Task: estimate the HISS result for O vacancy with added F near the amorphous SiO₂/amorphous InGaZnO₄ interface (z = 0.1 Å into amorphous SiO₂, with z = 0 at interface 2) (remark: one site in one model; not checked against measurements).
Answer: energy released on binding a free F atom, with the defect in charge state +1 both before and after 7.08 eV, energy released on binding a free F atom, with the defect in charge state 0 both before and after 4.99 eV and F binding energy with E_F at the conduction band edge of a-InGaZnO₄ (free-atom reference, positive = bound) 5.72 eV